First-principles data

Calculations on Fe3Ga2 (R-3m) with GGA-PBEsol yield a density of states N(E) averaged over approximately EF ± 0.4 eV of 0.700 states/eV per atom, a spin polarisation of the electronic states near the Fermi level of -28.30 % and a largest local magnetic moment (spin contribution) of 2.255 μ_B.